First-principles data

m-phase ZrO2 (P21/c) with a germanium content of 6.25% of all cations, polar-phase (001) in-plane lattice, ε∥ = -3%, this phase in its lowest-energy epitaxial orientation, single quasirandom Zr30Ge2O64 supercell
functional: r²SCAN
remark: not checked against measurements
total energy relative to the ferroelectric orthorhombic (Pca2_1) film: -52.0 meV per formula unit

Si:ZrO2 in the antipolar Pbca phase, 6.25 cation% Si, polar-phase (111) in-plane lattice, ε∥ = 0%, this phase in its lowest-energy epitaxial orientation, single quasirandom Zr30Si2O64 supercell
functional: r²SCAN
remark: not checked against measurements
total energy relative to the ferroelectric orthorhombic (Pca2_1) film: 36.1 meV per formula unit